First-principles data

orthorhombic HfPtSi (space group Pnma, orthorhombic), Sc-for-Hf substitution (Sc_{Hf}), 1 of 8 replaced
functional: r²SCAN
ΔE_sub: -0.21 eV

monoclinic Li8O16Se3Te (space group P2, monoclinic)
functional: mTASK
calculated widest gap in the density of states around E_F: 4.116 eV
calculated E_LUMO − E_HOMO: 4.116 eV

tetragonal Cu6LuO8 (space group I4/mmm, tetragonal), N-for-O substitution (N_{O}), 1 of 16 replaced
functional: PBEsol
electronic density of states near the Fermi level (within about 0.4 eV): 0.452 states/eV per atom

tetragonal AgAl2LiSe4 (space group I-4, tetragonal)
functional: HSE06
calculated widest gap in the density of states around E_F: 3.147 eV
calculated E_LUMO − E_HOMO: 3.147 eV

(10-10)-oriented trigonal CrKS2 surface (space group P-3m1, trigonal), d_slab = 6.2 Å
functional: r²SCAN
calculated electronic band gap: 0.55 eV

RhZnSn (space group F-43m), Al substituting for Zn, 1 in 8
functional: HSE06
electronic density of states near the Fermi level (within about 0.4 eV): 0.380 states/eV per atom

tetragonal Al2Ir2MnNiTi2 (space group P-4m2, tetragonal), Pt-for-Ni substitution (Pt_{Ni}), 1 of 4 replaced
functional: PBEsol
electronic density of states near the Fermi level (within about 0.4 eV): 0.430 states/eV per atom

hexagonal Se4Ti3 (space group P63/m, hexagonal)
functional: r2SCAN+D3(BJ)-ATM
remark: doubtful: the average over energy may be far from the value at the Fermi level itself, and can even change the other way
electronic density of states near the Fermi level (within about 0.4 eV): 0.576 states/eV per atom